First-principles data

1. amorphous Si3N4 surface with 4.3 NH2 nm⁻² and 4.3 NH nm⁻², reaction N-H* + HfCl4 → N-HfCl3* + HCl at a full inhibitor layer of HCOOH (bound by HCOOH + NH2* → CHO2* + NH3; 4.3 per nm²), less one molecule per cell,, in-plane cell area 1.16 nm², pressure of the gas 10 Pa: transition-state theory on optB88-vdW//r2SCAN+rVV10 (remark: not checked against measurements; its edge-sharing tetrahedra may be unusually reactive; one patch of a glass that a learned potential made; the slab has a lower form; with estimated vibrations) base-10 logarithm of the unimolecular rate constant from the adsorbed state in s⁻¹ at 250 °C -1.2